Calculated properties

## CsRbCa2HfNb2O10 (No. 26)
DFT (r2SCAN) results
shear modulus: 40 GPa
Young's modulus: 101 GPa

## thallium bismuth sulfide (No. 166)
DFT (r2SCAN) results
shear modulus: 24 GPa
Young's modulus: 61 GPa

## osmium zinc aluminum silicide Os4ZnAl6Si (No. 3)
DFT (r2SCAN) results
bulk modulus: 211 GPa

## calcium tin selenide Ca3SnSe4 (No. 221)
r²SCAN+rVV10 results
shear modulus: 34 GPa
Young's modulus: 84 GPa